crystal  system  method  remark  φ_Bn at the interface where P points from the electrode into the film [eV]  electron SBH at the interface on the head side of the polarization vector [eV]  hole barrier height for polarization directed away from the interface [eV]  p-type Schottky barrier with polarisation pointing towards the interface [eV]
wurtzite Al0.67Sc0.33N(0001) capacitor with short-circuited Mo(110) electrodes  8 cation planes thick, ordered alloy with zigzag chains of the rarer cation, bcc Mo strained to fit the film, abrupt single-domain model, with Ru in place of the metal of the electrode's first plane at its top interface, polarized toward the top interface  r2SCAN+rVV10  the same calculation in HSE06 missed its lab check; an electrode reconstructed  1.06  1.31  2.28  2.03
orthorhombic (Pca2_1) Hf0.5Zr0.5O2(001) ferroelectric capacitor with N-terminated TiN(111) electrodes at zero bias  8 cation planes thick, ordered alloy, rock-salt TiN strained to fit the film, abrupt single-domain model, polarization counted from cubic fluorite, with 1 O added for each outermost cation at its top interface, polarized toward the top interface  PBEsol with a finer k-mesh on r2SCAN+rVV10 geometries  the same calculation in HSE06 missed its lab check; an electrode reconstructed  1.85  2.00  2.19  2.04
(111)-oriented polar orthorhombic Hf0.5Zr0.5O2 (space group Pca2_1) between short-circuited (0001)-oriented ruthenium electrodes  6 cation planes thick, ordered alloy, hcp Ru strained to fit the film, abrupt single-domain model, polarization counted from cubic fluorite, with Zr in place of all the outermost cations at its top interface, polarized away from the top interface  LDA on r2SCAN+rVV10 geometries  the same calculation in HSE06 missed its lab check  1.52  1.68  2.45  2.28
polar orthorhombic Hf0.5Zr0.5O2(111) thin film (space group Pca2_1) with rhodium (111) top and bottom electrodes shorted together  6 cation planes thick, ordered alloy, fcc Rh strained to fit the film, abrupt single-domain model, polarization counted from cubic fluorite, with 1/2 N added for each outermost cation at its top interface, polarized away from the top interface  PBEsol with a finer k-mesh on r2SCAN+rVV10 geometries  the same calculation in HSE06 missed its lab check  2.35  1.91  1.68  2.11
(001)-oriented polar orthorhombic Hf0.5Zr0.5O2 (space group Pca2_1) between short-circuited (110)-oriented tungsten electrodes  8 cation planes thick, ordered alloy, bcc W strained to the oxide's in-plane lattice, abrupt single-domain model, P relative to fluorite (cubic), top W electrode with its interface plane replaced by Ta, P toward the top interface  LDA on r2SCAN+rVV10 geometries  the same calculation in HSE06 missed its lab check  1.21  1.14  2.78  2.85
FE Hf0.5Zr0.5O2(001) (Pca2_1) between Si-terminated CoSi2(001) plates with no voltage across them  8 cation planes thick, ordered alloy, fluorite-type CoSi2 strained to fit the film, abrupt single-domain model, polarization counted from cubic fluorite, with 1/2 O added and 1/2 H added for each outermost cation at its top interface, polarized away from the top interface  r2SCAN+rVV10  the same calculation in HSE06 missed its lab check; the electrode is strained by up to 5.1%; an electrode reconstructed  2.43  1.59  2.15  2.99
(001)-oriented polar orthorhombic Hf0.5Zr0.5O2 (space group Pca2_1) between short-circuited (110)-oriented molybdenum electrodes  film of 8 cation layers, cation-ordered alloy, lattice-matched bcc Mo, sharp interfaces and one domain, cubic fluorite as the P = 0 reference, first metal plane of the top electrode made of Ti, P down, away from the top interface  spin-polarized r2SCAN+rVV10 on geometries relaxed without spin  the same calculation in HSE06 missed its lab check  1.07  1.63  3.54  2.99
metal–ferroelectric–metal stack (P4mm KNbO3 (001) film, VN (001) electrodes, short-circuited)  16 cation planes thick, ending in NbO2 below and KO above, rock-salt VN strained to fit the film, started as one domain, polarized toward the top interface, polarity named as it started  PBEsol with a finer k-mesh on r2SCAN+rVV10 geometries  the same calculation in HSE06 missed its lab check; the film split into two opposed domains, so its polarization and field are only means; carriers spilled into the film in r2SCAN+rVV10, so barriers and fields reflect a pinned band edge, not the interface; rough, as the potential in the film isn't linear  -0.30  -0.69  1.79  2.18